First-principles data

At the r²SCAN-L level, trigonal zirconium tin platinum sulfide (ZrSnPtS6) (#156) shows a harmonic mean of the directional hole effective masses of 1.477 m_0. According to MVS, rhombohedral indium aluminum oxide (InAlO3) (#161) (remark: doubtful) has a harmonic mean of the directional hole effective masses of 3.082 m_0. According to DFT-LDA, tetragonal cadmium mercury zinc telluride (Cd2HgZnTe4) (#115) (remark: doubtful: the gap is so narrow that the bands may be inverted) has a harmonic mean of the directional hole effective masses of 0.064 m_0. At the WC level, cubic scandium palladium phosphide (ScPdP) (#216) shows a harmonic mean of the directional hole effective masses of 0.242 m_0, a Voigt–Reuss–Hill shear modulus of 42.32 GPa, a Hill-averaged Young's modulus of 114.5 GPa, a C11 of 162.1 GPa and a C12 of 114.2 GPa. At the HLE17 level, cubic calcium zinc oxide (CaZn3O4) (#215) shows a harmonic mean of the directional hole effective masses of 1.493 m_0. According to r2SCAN meta-GGA, tetragonal GaAl4As2P3 (#119) has a harmonic mean of the directional hole effective masses of 0.329 m_0, a Voigt–Reuss–Hill shear modulus of 50.34 GPa, a Hill-averaged Young's modulus of 126.1 GPa, a C11 of 162.2 GPa and a C12 of 31.43 GPa. At the DFT-LDA level, monoclinic Cd2Si2P3Sb (#5) shows a harmonic mean of the directional hole effective masses of 0.188 m_0. At the OFR2 level, trigonal strontium calcium telluride (Sr2CaTe3) (#164) shows a harmonic mean of the directional hole effective masses of 0.365 m_0. According to rev-vdW-DF2, MgAl2Te4 (R-3m) has a harmonic mean of the directional hole effective masses of 1.034 m_0, a Voigt–Reuss–Hill shear modulus of 14.87 GPa, a Hill-averaged Young's modulus of 37.78 GPa, a C11 of 63.34 GPa and a C12 of 25.01 GPa. According to r2SCAN meta-GGA, hexagonal lithium strontium silver phosphide (LiSr2AgP2) (#187) has a harmonic mean of the directional hole effective masses of 0.171 m_0. At the r²SCAN+D3(BJ)-ATM level, rhombohedral cesium potassium niobium oxide (CsKNb2O6) (#160) (remark: doubtful) shows a harmonic mean of the directional hole effective masses of 1.937 m_0. According to HISS, CsNa2InCl6 (R3) (remark: doubtful) has a harmonic mean of the directional hole effective masses of 2.707 m_0. According to DFT (PBEsol), BaCaCdSe3 (Cmcm) has a harmonic mean of the directional hole effective masses of 0.406 m_0. At the r2SCAN meta-GGA level, rhombohedral barium indium phosphide (BaIn2P2) (#166) shows a harmonic mean of the directional hole effective masses of 0.116 m_0, a Voigt–Reuss–Hill shear modulus of 34.30 GPa, a Hill-averaged Young's modulus of 84.68 GPa, a C11 of 103.0 GPa and a C12 of 23.73 GPa. According to DFT-LDA, monoclinic Ge5S2Te3 (#8) (remark: doubtful) has a harmonic mean of the directional hole effective masses of 0.088 m_0. According to r²SCAN+rVV10, trigonal SiGeBi2Se6 (#157) has a harmonic mean of the directional hole effective masses of 0.533 m_0. At the r2SCAN meta-GGA level, orthorhombic strontium aluminum oxide (SrAl2O4) (#62) shows a harmonic mean of the directional hole effective masses of 1.251 m_0. At the mBEEF level, tetragonal lithium calcium arsenide (LiCaAs) (#129) (remark: doubtful) shows a harmonic mean of the directional hole effective masses of 1.329 m_0. At the DFT (PBEsol) level, NaScTe2 (P-3m1) shows a harmonic mean of the directional hole effective masses of 0.250 m_0, a Voigt–Reuss–Hill shear modulus of 21.22 GPa, a Hill-averaged Young's modulus of 53.06 GPa, a C11 of 68.87 GPa and a C12 of 24.74 GPa. According to DFT (PBEsol), trigonal Ba3S2Te (#164) has a harmonic mean of the directional hole effective masses of 0.577 m_0, a Voigt–Reuss–Hill shear modulus of 22.78 GPa, a Hill-averaged Young's modulus of 57.60 GPa, a C11 of 68.92 GPa and a C12 of 23.02 GPa. According to rVV10, monoclinic magnesium molybdenum oxide (MgMoO4) (#15) (remark: doubtful) has a harmonic mean of the directional hole effective masses of 1.450 m_0. According to DFT-LDA, trigonal Cd3Zn3S5Se (#156) has a harmonic mean of the directional hole effective masses of 0.303 m_0. According to DFT (PBEsol), trigonal scandium indium gallium nitride (Sc3In2GaN6) (#156) has a harmonic mean of the directional hole effective masses of 0.688 m_0, a Voigt–Reuss–Hill shear modulus of 49.02 GPa, a Hill-averaged Young's modulus of 132.1 GPa, a C11 of 231.4 GPa and a C12 of 124.4 GPa. At the r²SCAN+D3(BJ) level, triclinic VN2F4 (#2) (remark: doubtful) shows a harmonic mean of the directional hole effective masses of 6.983 m_0. According to DFT (PBEsol), BaZnS2O8 (R-3) (remark: doubtful) has a harmonic mean of the directional hole effective masses of 2.994 m_0. According to rVV10, rhombohedral ScGeSe3 (#148) (remark: doubtful: two programs disagree under rVV10) has a harmonic mean of the directional hole effective masses of 0.851 m_0. According to r2SCAN meta-GGA, tetragonal AgBS2 (#122) (remark: doubtful) has a harmonic mean of the directional hole effective masses of 0.813 m_0. According to r²SCAN+D3(BJ)-ATM, tetragonal zinc tin selenide (Zn2SnSe4) (#111) has a harmonic mean of the directional hole effective masses of 0.328 m_0. At the WC level, monoclinic Au3NbSeS2Te (#8) shows a harmonic mean of the directional hole effective masses of 0.425 m_0. At the DFT-LDA level, tetragonal Ag2SbAlSe4 (#82) shows a harmonic mean of the directional hole effective masses of 0.511 m_0. At the TASK level, Al4P2AsSb (R3m) shows a harmonic mean of the directional hole effective masses of 0.298 m_0. According to r2SCAN meta-GGA, trigonal RbLiGeF6 (#149) (remark: doubtful) has a harmonic mean of the directional hole effective masses of 8.229 m_0.